DFT results

amorphous Hf0.84La0.16OxNy (N/(N+O) = 0.49) | DFT (r2SCAN) (remark: a learned potential made the glass) | ε(0) 25.042
amorphous S67Sb33 | r2SCAN+rVV10 (remark: a learned potential made the glass; its conductivities tend to be high) | κ_min (Cahill-Pohl, 300 K) 0.33 W m⁻¹ K⁻¹ | Cahill-Pohl minimum thermal conductivity at high temperature 0.34 W m⁻¹ K⁻¹ | longitudinal wave velocity 2.62 km s⁻¹ | transverse sound speed c_T 1.43 km s⁻¹